Q: What does r2SCAN+rVV10 give for the reaction WF5* + H2 → WHF4* + HF on methyl-functionalized amorphous SiO2 representing SiOCH (Si-CH3 density 2.8 nm⁻², OH density 1.4 nm⁻²) after the surface reaction O-H* + WF6 → O-WF5* + HF (1.45 nm² cell) (remark: one patch of a glass that a learned potential made; the slab may have a lower form)?
A: The interatomic distance across the newly formed W–H bond in the relaxed product is 1.71 Å.